Computed values

Cs2LiScBr6 (cesium lithium scandium bromide) (space group Fm-3m, no. 225), ion: Br, by: vacancy, directions: 1; r2SCAN (on a learned potential's structures, which DFT didn't relax again where its forces were small, with any size correction from that potential's own relaxations); Br vacancy migration barrier along the lowest-energy path 0.68 eV